DFT results

At the optB88-vdW//r2SCAN+rVV10 level, H2 adsorbed on hydroxylated monoclinic ZrO2(-111), with 4.5 bridging OH per nm², carrying the product of O-H* + RuCpEt(CO)2 → O-RuEt(CO)2* + CpH (in-plane cell area 1.33 nm²) (remark: not checked against measurements; the reference surface relaxed to a lower form) shows a molecular E<sub>ads</sub>, negative for exothermic adsorption of -0.10 eV.
At the RPBE//r2SCAN+rVV10 level, H2O adsorbed on a full inhibitor layer of butanoic acid (bound by nPrCOOH → C4H7O* + O* + ½ H2; 4.0 per nm²) on bare (110) face of tungsten (in-plane cell area 1.48 nm²) (remark: r2SCAN+rVV10 missed its lab check on layers' densities and losses) shows a molecular E<sub>ads</sub>, negative for exothermic adsorption of 0.29 eV.
At the optB88-vdW//r2SCAN+rVV10 level, bis(ethylbenzene)molybdenum adsorbed on α-cristobalite SiO2(101) with 4.9 single silanols per nm² (1.63 nm² cell) (remark: not checked against measurements) shows a molecular E<sub>ads</sub>, negative for exothermic adsorption of -1.21 eV.
At the rev-vdW-DF2//r2SCAN+rVV10 level, Mo(CO)6 adsorbed on a full inhibitor layer of CF3COOH (bound by CF3COOH → C2O2F3* + ½ H2; 5.6 per nm²), less one molecule per cell, on bare TiN(100) (1.78 nm² cell) (remark: not checked against measurements) shows a molecular E<sub>ads</sub>, negative for exothermic adsorption of -0.55 eV.
At the optB88-vdW//r2SCAN+rVV10 level, MoO2Cl2 adsorbed on a full inhibitor layer of iodoethane (bound by EtI → C2H5* + I*; 2.6 per nm²) on bare (110) face of molybdenum (in-plane cell area 1.54 nm²) (remark: not checked against measurements; the inhibitors move aside, over an unknown barrier) shows a molecular E<sub>ads</sub>, negative for exothermic adsorption of -2.54 eV.
At the rev-vdW-DF2//r2SCAN+rVV10 level, tetrakis(ethylmethylamido)hafnium adsorbed on H-terminated Ru(0001) with one H atom in every fcc hollow (in-plane cell area 1.01 nm²) (remark: not checked against measurements; crowded by its periodic images) shows a molecular E<sub>ads</sub>, negative for exothermic adsorption of -1.06 eV.
At the r2SCAN+rVV10 level, bis(ethylcyclopentadienyl)ruthenium adsorbed on a full inhibitor layer of isopropanol (bound by iPrOH → C3H7O* + ½ H2; 3.4 per nm²) on bare (111) face of copper (in-plane cell area 1.48 nm²) (remark: not checked against measurements) shows a molecular E<sub>ads</sub>, negative for exothermic adsorption of -0.62 eV.
At the optB88-vdW//r2SCAN+rVV10 level, tetrakis(dimethylamido)hafnium adsorbed on a full inhibitor layer of dichlorodimethylsilane (bound by SiMe2Cl2 + H* → SiC2H6Cl* + HCl; 3.3 per nm²) on amorphous HfO<sub>2</sub> with 6.7×10¹⁴ OH/cm² (in-plane cell area 1.19 nm²) (remark: not checked against measurements; one patch of a glass that a learned potential made) shows a molecular E<sub>ads</sub>, negative for exothermic adsorption of -0.99 eV.
According to ωB97M-V//r2SCAN+rVV10, (cyclopentadienyl)indium adsorbed on a full inhibitor layer of aniline (bound by aniline + OH* → C6H6N* + H2O; 4.5 per nm²) on amorphous Al<sub>2</sub>O<sub>3</sub> with 7.2×10¹⁴ OH/cm² (in-plane cell area 1.11 nm²) (remark: not checked against measurements; one patch of a glass that a learned potential made; the slab has a lower form) has a molecular E<sub>ads</sub>, negative for exothermic adsorption of -0.41 eV.